crystal	system	theory	remark	E_final − E_initial (relaxed slab + outgoing species at rest vs. untouched slab + free projectile) [eV]
clean Si(100) surface with the p(2×2) buckled-dimer reconstruction	one impact of a neutral 75 eV Ar atom, perpendicular impact, aimed 1.79 Å laterally from a surface Si atom at the very top and 0.84 Å from a deeper Si atom 1.4 Å beneath the top, 0 K slab	DFT (r2SCAN)	not checked against measurements; the slab is thin for this impact; not converged with the k-mesh; one trajectory, not a mean	12.78
HfO2(-111) (monoclinic, clean surface)	one impact of a neutral 50 eV Ar atom, θ = 30°, impact parameters 0.55 Å to Hf at 1.2 Å below the top and 1.68 Å to O at 0.6 Å below the top, T = 0 K	RPBE on r²SCAN geometries	not checked against measurements; one trajectory, not a mean	3.21